Simulation summary

r2SCAN run on dolomite-type MgSn(BO3)2 finished: r2SCAN high-frequency relative permittivity = 3.17
r2SCAN with the gap of HSE06, with independent particles run on monoclinic Ba3Ta2Nb4Si4O26 in No. 8 finished: imaginary refractive index k of the film at 193 nm = 1.03, real part of the film's complex refractive index at 193 nm = 2.26
r2SCAN run on Mo2In8Ga in P4/mmm finished: largest atom-resolved magnetic moment = 0.41 μ_B, spontaneous magnetization = 0.00 T, spin polarization ratio at the Fermi energy (absolute value) = 30 %
HSE06 run on monoclinic CaBiMgSbO6 in No. 4 finished: net magnetic moment μ = 0.0 μB per atom
r2SCAN run on triclinic Pb3MoO6(001) surface in No. 2 finished: specific surface energy = 0.3 J/m^2
r2SCAN run on rhombohedral ordered ScSe0.5S0.5 in No. 160 finished: net magnetic moment μ = 0.0 μB per atom
r2SCAN run on monoclinic Hg3MoO4 in No. 15 finished: ε_inf = 7.78
Boltzmann equation in r2SCAN+rVV10 run on GaAl2P3 in R3m, temperature: 300, grain: 20 finished: orientation-averaged phonon thermal conductivity at 300 K from r²SCAN Boltzmann transport calculations = 52.80 W/(m K), minimum over directions of the lattice thermal conductivity κ_l at 300 K from r2SCAN Boltzmann transport = 37.73 W/(m K), lattice thermal conductivity anisotropy ratio κ_max/κ_min at 300 K (BTE, r2SCAN) = 1.60, average phonon broadening relative to mode frequency at 300 K from the BTE with the r2SCAN functional = 0.46 %, wave-like tunneling fraction of the lattice thermal conductivity at 300 K from the Boltzmann transport equation with r2SCAN = 0.17 %, direction-averaged lattice thermal conductivity κ_L for 20 nm grains at 300 K from dispersion-corrected r2SCAN = 7.7 W/(m K)